Calculated properties

| Crystal | Case | Theory | Remark | VB1–VB2 splitting at K [meV] | Difference in mean electrostatic potential at the atomic sites (upper layer minus lower) [mV] |
|---|---|---|---|---|---|
| a bilayer of MoSSe (Se-Mo-S from the bottom) on MoSSe (S-Mo-Se from the bottom) in AbA BcB stacking | under a vertical pressure of 8 GPa, sites lettered from the bottom, anions in capitals | HSE06 on r2SCAN+rVV10 geometries | not checked against measurements | 140 | -101.6 |